Computed values

We ran PBE+D3 on BaBiLi (P-62m, hexagonal) and found that its energy of formation is -0.8 eV per atom. When Cs2CuF6Sb (P4/mmm, tetragonal) is calculated with PBEsol, the energy of formation is -2.2 eV per atom. We ran MACE-MPA-0 (machine-learned potential) on Bi4ClO4P (C2/m, monoclinic) and found that its energy of formation is -1.0 eV per atom. When O2SSmTi (P4/mmm, tetragonal) is calculated with PBE, the energy of formation is -2.5 eV per atom. We ran PBE+D3+SOC on IMg2P (P3m1, trigonal) and found that its energy of formation is -0.9 eV per atom. We ran PBEsol on AlCo2Ta (P4/mmm, tetragonal) and found that its energy of formation is -0.4 eV per atom. When B3Ga2N6Sc (P3m1, trigonal) is calculated with PBE, the energy of formation is -0.5 eV per atom. We ran PET-OMAD-S (machine-learned potential) on MgPb3S5Sn (I4mm, tetragonal) and found that its energy of formation is -0.7 eV per atom. When Ga4SSe2Te (P3m1, trigonal) (P3m1 chemical order, 12% hetero-pairs) is calculated with LDA (remark: doubtful: it includes the strain energy of another functional's geometry), the energy of formation is -0.5 eV per atom. When C2Ge2Si (R3m, rhombohedral) is calculated with LDA, the energy of formation is 0.7 eV per atom. When AlAsIn2P2 (P3m1, trigonal) is calculated with PBEsol, the energy of formation is -0.3 eV per atom. We ran SevenNet-0 (machine-learned potential) on C5NZr6 (P-3m1, trigonal) and found that its energy of formation is -1.0 eV per atom. We ran PET-OMAD-S (machine-learned potential) on GaInN6Sc4 (Pm, monoclinic) and found that its energy of formation is -1.4 eV per atom. We ran RPBE on Se2Sn3 (P21/m, monoclinic) (remark: doubtful: it includes the strain energy of another functional's geometry) and found that its energy of formation is -0.1 eV per atom. We ran PBE on AlB2Ir5Mn2 (P4/mbm, tetragonal) and found that its energy of formation is -0.4 eV per atom. When GeRu4Si3 (R3, rhombohedral) is calculated with LDA, the energy of formation is -0.6 eV per atom. We ran PBEsol on In3Al5N8 (Cm) and found that its energy of formation is -0.8 eV per atom. When TaSi3C4 (P3m1) is calculated with PET-OMAD-S (machine-learned potential), the energy of formation is -0.1 eV per atom. When CoH3Zr (Cmcm, orthorhombic) (ferromagnetic order) is calculated with PBEsol, the energy of formation is -0.5 eV per atom. We ran PBE+U on F9Mg3NiRb (P-6c2, hexagonal) and found that its energy of formation is -3.3 eV per atom. We ran PET-MAD-S 1.6 (machine-learned potential) on Hf2CS2 (I4/mmm) (remark: doubtful: it includes the strain energy of another functional's geometry) and found that its energy of formation is -1.0 eV per atom. We ran PBEsol on Cu2GaMnTe4 (I-4, tetragonal) and found that its energy of formation is -0.1 eV per atom. When Hf2NbSi4Ti (Pm, monoclinic) is calculated with rev-vdW-DF2 (remark: doubtful: it includes the strain energy of another functional's geometry), the energy of formation is -0.7 eV per atom. We ran PBE on NdSi12V4 (Im-3, cubic) and found that its energy of formation is 0.4 eV per atom.